DFT results

Hole carriers in Li<sub>6</sub>O(PO<sub>4</sub>)Br (space group F-43m, No. 216) was studied in HSE06 with spin–orbit coupling (remark: The holes are so heavy that they may hop rather than move in bands, which the calculation assumes), where its maximum PF/τ at 300 K equals 6.0 ×10¹⁰ W/(m K² s), its maximum PF/τ at 600 K equals 5.2 ×10¹⁰ W/(m K² s) and its maximum PF/τ at 900 K equals 5.1 ×10¹⁰ W/(m K² s).

Na<sub>3</sub>CoO<sub>2</sub> (space group P4<sub>2</sub>/mnm, No. 136) (evaluated at temperature T = 300 K) was studied in DFT (r2SCAN), where its lattice thermal conductivity equals 2.2 W/m-K, its lattice contribution to thermal conductivity in the isotopically pure limit equals 2.2 W/m-K, its phonon thermal conductivity for a grain size of 100 nm equals 1.8 W/m-K, its lattice component of thermal diffusivity equals 1.0 mm²/s, its isochoric heat capacity Cv equals 2.14 MJ/(m³ K) and its mode-heat-capacity-weighted average anharmonic linewidth as a percentage of frequency equals 4.1.

Within DFT (r2SCAN), Ca3CuAg (space group P21/m) is found to have a λ<sub>e</sub>-ph of 0.23, a relative contribution of the three lowest phonon branches to λ of 32 %, a T<sub>c</sub> of 0.00 K, a T<sub>c</sub>^aniso of 0.00 K, a phonon-enhanced Sommerfeld coefficient of 8.9 mJ/(K² mol of formula units) and a spin-summed Fermi-level DOS of 0.61 per eV per atom.

P-type conduction in monoclinic Sn3TeSeS (space group P2_1/m) was studied in r2SCAN with spin–orbit coupling (remark: The undoped crystal's own electrons and holes change the coefficient by 10 μV/K or more up to 10¹⁹ per cm³ at 600 K and up to 10¹⁹ at 900 K, and the second set's often at heavier doping and lower temperature too. Those values, of which some even have their sign reversed, hang on the gap, and on giving electrons and holes the same relaxation time. r2SCAN usually makes a gap too narrow. HSE06 gives these bands a gap of 0.54 eV), where its 900 K Seebeck coefficient when doped to 1e+18 carriers per cubic centimeter equals -105 μV/K, its 900 K Seebeck coefficient when doped to 1e+19 carriers per cubic centimeter equals 106 μV/K, its 900 K Seebeck coefficient when doped to 1e+20 carriers per cubic centimeter equals 236 μV/K and its 900 K Seebeck coefficient when doped to 1e+21 carriers per cubic centimeter equals 92 μV/K.

SbB<sub>2</sub>O<sub>4</sub>F (space group P3<sub>2</sub>, No. 145) was studied in hybrid DFT (HSE06), where its electronic contribution to the dielectric constant equals 3.39, its refractive index equals 1.84, its refractive index anisotropy (Δn) equals 0.057, its sub-bandgap reflectance equals 0.088 and its electronic polarizability equals 8.95 Å³ per formula unit.

Within r2SCAN+rVV10, ZrGeTe<sub>4</sub> (space group Cmc2<sub>1</sub>, No. 36) (evaluated at temperature T = 600 K) is found to have a 100 × F<sub>cubic</sub>/F<sub>harmonic</sub> at classical thermal displacements of 26, a percentage share of four-phonon interactions in the scattering of heat-conducting phonons of 10 and a wave-like tunneling share of κ<sub>L</sub> in percent of 4.

GdFe<sub>4</sub>B (space group P6/mmm, No. 191) was studied in DFT (r2SCAN), where its per cent change in a-axis length for a unit-cell volume change of 1 per cent equals 0.35 and its Δc/c (%) per 1% ΔV/V equals 0.30.

Within DFT (r2SCAN), Li2ZnSiO4 (space group Pmn21) is found to have a maximum polar LO phonon wavenumber of 993 cm⁻¹.

Within r2SCAN with spin–orbit coupling, electrons in NaDySe2 (space group R-3m) is found to have a 600 K Seebeck coefficient when doped to 1e+18 carriers per cubic centimeter of -618 μV/K, a 600 K Seebeck coefficient when doped to 1e+19 carriers per cubic centimeter of -420 μV/K, a 600 K Seebeck coefficient when doped to 1e+20 carriers per cubic centimeter of -229 μV/K and a 600 K Seebeck coefficient when doped to 1e+21 carriers per cubic centimeter of -80 μV/K.

Within HSE06 with spin–orbit coupling, n-type conduction in RbCd(CO<sub>3</sub>)F (space group P-6m2, No. 187) is found to have a 600 K Seebeck coefficient when doped to 1e+18 carriers per cubic centimeter of -477 μV/K, a 600 K Seebeck coefficient when doped to 1e+19 carriers per cubic centimeter of -282 μV/K and a 600 K Seebeck coefficient when doped to 1e+20 carriers per cubic centimeter of -112 μV/K.

Within DFT (r2SCAN), Sr<sub>2</sub>BiInO<sub>6</sub> (space group P2<sub>1</sub>/c, No. 14) is found to have a Sr phonon band center of 133 cm⁻¹, a Bi phonon band center of 164 cm⁻¹, an In phonon band center of 177 cm⁻¹ and an O phonon band center of 369 cm⁻¹.

Within DFT (r2SCAN), SrCO3 (space group P21/m) is found to have a frequency of the highest phonon mode of 1556 cm⁻¹, a highest Γ-point LO phonon wavenumber of 1556 cm⁻¹, a centroid of the phonon DOS of 520 cm⁻¹, a Debye temperature Θ<sub>D</sub> based on the mean phonon frequency ⟨ω⟩ of 998 K, a largest phonon band gap of 374 cm⁻¹ and an E<sub>ZPE</sub> of 96.7 meV per atom.

Cs2SiF6 (space group Fm-3m) was studied in DFT (r2SCAN), where its vibrational free energy F<sub>vib</sub> at T = 50 K equals 54 meV per atom, its vibrational free energy F<sub>vib</sub> at T = 100 K equals 50 meV per atom, its vibrational free energy F<sub>vib</sub> at T = 200 K equals 32 meV per atom, its vibrational free energy F<sub>vib</sub> at T = 298 K equals 6 meV per atom, its vibrational free energy F<sub>vib</sub> at T = 600 K equals -112 meV per atom and its vibrational free energy F<sub>vib</sub> at T = 1000 K equals -324 meV per atom.

Within DFT (r2SCAN), Pt2Si (space group P-62m) (remark: has imaginary modes) is found to have a softest phonon mode frequency (negative if unstable) of -44 cm⁻¹ and a frequency of the highest phonon mode of 418 cm⁻¹.

Within r2SCAN+rVV10, ScOBr (space group Pmmn, No. 59) (evaluated at temperature T = 300 K) is found to have a median velocity of phonons carrying heat along the worst-conducting direction of 1.5 km/s and a median relaxation time τ of the heat carriers in the most thermally resistive direction of 23 ps.

Within r2SCAN with spin–orbit coupling, n-type conduction in YO(OH) (space group P2<sub>1</sub>/m, No. 11) is found to have a 900 K Seebeck coefficient when doped to 1e+18 carriers per cubic centimeter of -587 μV/K, a 900 K Seebeck coefficient when doped to 1e+19 carriers per cubic centimeter of -391 μV/K, a 900 K Seebeck coefficient when doped to 1e+20 carriers per cubic centimeter of -216 μV/K and a 900 K Seebeck coefficient when doped to 1e+21 carriers per cubic centimeter of -135 μV/K.

TcH<sub>3</sub>C<sub>2</sub>O<sub>2</sub>Cl<sub>2</sub> (space group P-1, No. 2) was studied in r2SCAN+rVV10 and HSE06, where its electronic contribution to the dielectric constant equals 3.45, its ionic dielectric constant ε<sub>ion</sub> equals 1.16, its refractive index equals 1.86, its refractive index anisotropy (Δn) equals 0.256, its sub-bandgap reflectance equals 0.090 and its electronic polarizability equals 14.4 Å³ per formula unit.

The Ca 2p3/2 core level of CaSn2O3 (space group Pnma) was studied in hybrid DFT (HSE06), where its binding energy with respect to the top of the valence band equals 344.21 eV.

Within r2SCAN+rVV10, CsAgPSe<sub>3</sub> (space group P2<sub>1</sub>/c, No. 14) (evaluated at temperature T = 300 K) is found to have a 50% thermal conductivity accumulation frequency at 100 nm grain size of 22 cm⁻¹ and a 90% thermal conductivity accumulation frequency at 100 nm grain size of 98 cm⁻¹.

wurtzite AlSb (space group P63mc) (at 300 K) was studied in r2SCAN+rVV10, where its 100 × F<sub>cubic</sub>/F<sub>harmonic</sub> at classical thermal displacements equals 17, its percentage share of four-phonon interactions in the scattering of heat-conducting phonons equals 22 and its wave-like tunneling share of κ<sub>L</sub> in percent equals 0.00.

Within DFT (r2SCAN), Mg<sub>2</sub>Co<sub>3</sub>CrS<sub>8</sub> (space group R-3m, No. 166) (evaluated at temperature T = 600 K) is found to have a median MFP of heat-carrying phonons of 59 nm, a thermal-conductivity-weighted median phonon group velocity of 3.5 km/s and a median phonon scattering time for heat-carrying modes of 13 ps.

Within r2SCAN+U, Mg3Fe2O7 (space group Cmc21) is found to have an E above hull of 103 meV per atom and a D<sub>calc</sub> of 4.21 g cm⁻³.

rutile SnO2 (space group P42/mnm) was studied in DFT (r2SCAN), where its frequency of the highest phonon mode equals 764 cm⁻¹, its centroid of the phonon DOS equals 385 cm⁻¹, its Debye temperature Θ<sub>D</sub> based on the mean phonon frequency ⟨ω⟩ equals 739 K, its largest phonon band gap equals 75 cm⁻¹, its E<sub>ZPE</sub> equals 71.6 meV per atom and its specific heat at constant volume at 298 K equals 0.366 kJ/(kg K). In experiments on it, the Debye temperature is 570 K.

Sr<sub>6</sub>NiRu<sub>2</sub>O<sub>12</sub> (space group C2/m, No. 12) was studied in r2SCAN+U and HSE06, where its static ε<sub>r</sub> equals 17.7.